DFT results

TaNa7O6 [#146] by optB88-vdW -> formation energy -2.1 eV/atom